First-principles data

Crystal	System	Method	Remark	Result
dehydrated amorphous SiO$_{2}$ with strained, exposed Si sites and 1.4 free OH/nm²	Cl atom (in Cl3Si; bonded to Si; accepting an H bond from O; one of 3 alike) of reacted SiCl4 (split into Cl3Si (on O) and Cl (on Si)), adsorption density 0.69 nm⁻²	r2SCAN+rVV10	one small patch, and a learned potential made the glass; the surface is metastable, as it has a lower form; other products may be lower	interatomic distance between bonded Cl and Si atoms 2.03 Å; accepted H-bond length (H···acceptor, O donor) 2.53 Å; height relative to the topmost heavy atom of the surface before adsorption 1.2 Å
bare (0001)-oriented ruthenium surface	Cl atom (bonded to Si) of intact adsorbed Si(nPr)Cl3, adsorption density 0.99 nm⁻²	r2SCAN+rVV10	at best metastable, as a reacted form is lower	interatomic distance between bonded Cl and Si atoms 2.04 Å; height relative to the topmost heavy atom of the surface before adsorption 5.5 Å